Calculated properties

Q: What does r2SCAN give for a (001) film of BaIr4In6 (about 10 Å thick (on the ordered crystal's own axes), with Al for the outermost In)?
A: The density of states within about 0.2 eV of the Fermi energy is 0.625 states/eV per atom.

Q: What does LDA give for V3B2 in No. 127?
A: The density of states within about 0.4 eV of the Fermi energy is 0.402 states/eV per atom.

Task: estimate the PBEsol result for the (11-20) face of MgSnF6 in No. 148 (5.3 Å film) (remark: doubtful: the cells may differ in a second way, such as a distortion that only some of them made, so their differences needn't come from the stated change).
Answer: ionisation energy 9.9 eV

Q: What does r²SCAN+rVV10 give for Cd5Zn2STe6 in P1?
A: The calculated largest spacing between adjacent energy levels near the Fermi level is 1.125 eV and the calculated energy gap between occupied and unoccupied states is 1.125 eV.

Q: What does HSE06 give for the (100) surface of SrBe2PAs in I4mm (7.4 Å film) (remark: doubtful: the cells may differ in a second way, such as a distortion that only some of them made, so their differences needn't come from the stated change)?
A: The ionisation energy is 4.8 eV.

Q: What does PBEsol give for Ca3Sn5 in Cmcm?
A: The K0 is 41 GPa.

Q: What does PBEsol give for a neutral Pt vacancy in Li2PtF6 in P42/mnm (36-atom cell)?
A: The total magnetic moment per cell is 4 μB and the maximum atom-resolved spin moment is 0.480 μB.

Task: estimate the PET-OMat-S (machine-learned potential) result for As on the Se site (next to 2 Cd and 2 Zn) in Cd3Zn5S5Se3 in No. 8 (1 in 6).
Answer: substitution energy 1.7 eV

Q: What does WC give for a (110)-oriented film of CrMnAl2 (about 10 Å thick, with In for the outermost Al) (remark: doubtful)?
A: The work function φ is 3.8 eV.

Task: estimate the MACE-MPA-0 (machine-learned potential) result for MgZrAg in P4/nmm (remark: without LO-TO splitting).
Answer: highest phonon wavenumber at q = 0 (without LO–TO splitting) 208 1/cm

Q: What does OFR2 give for neutral antisite P on the Ge sublattice in CaRh2GeP in No. 107 (25-atom cell)?
A: The density of states within about 0.4 eV of the Fermi energy is 0.523 states/eV per atom.

Q: What does HSE06 give for neutral antisite In on the Al sublattice in HfZrInAl in No. 99 (32-atom cell, from the pure elements) (remark: doubtful: it includes the strain energy of another functional's geometry)?
A: The energy of formation is 0.5 eV.

Q: What does PET-MAD-S 1.6+D3(BJ) (machine-learned potential) give for HgZnSSe in No. 8?
A: The VRH shear modulus G is 18.49 GPa, the VRH Young's modulus is 50.32 GPa, the Poisson's ratio from the Hill-averaged bulk and shear moduli is 0.361, the polycrystalline longitudinal sound velocity is 3.598 km/s, the S-wave velocity of the polycrystalline material is 1.679 km/s and the Debye temperature derived from elastic moduli is 195.5 K.

Task: estimate the PBEsol result for In7GaGeP7 in P1 (far pair) (remark: doubtful).
Answer: total magnetic moment per cell 0.107 μB and maximum atom-resolved spin moment 0.021 μB

Task: estimate the r²SCAN+rVV10 result for Mn on the Fe site in Cs4KLiFe2F12 in No. 166 (1 in 4).
Answer: total magnetic moment per cell 19 μB and maximum atom-resolved spin moment 4.142 μB

Q: What does HISS give for TiAl7 in P2/m?
A: The density of states within about 0.4 eV of the Fermi energy is 0.356 states/eV per atom.